First-principles data

monoclinic zirconia in P21/c, point defect Hg_Zr, M_tot = 1 μ_B at q = -1, M_tot = 0 μ_B at q = -2; DFT-HSE06 (remark: one charge is never the lowest (negative U); the host also self-traps holes; from an extrapolated curve; such barriers missed their lab check, and real ones can be far lower); classical activation energy for hole capture at charge -2, from the CC diagram 0.13 eV
(111)-oriented rhodium with a clean surface, etch step CHF3(g) → CHF2 (on 1 Rh) + F (on 1 Rh) (CHF3 breaking its C-F bond), cell area 0.99 nm²; RPBE//r2SCAN+rVV10 (remark: not checked against measurements; its electronic state is in doubt; r2SCAN+rVV10's magnetism here may be an artefact); E_ads of the reactant prior to reaction (more negative = stronger binding) 0.23 eV; reaction energy from the separated reactants to the product 0.62 eV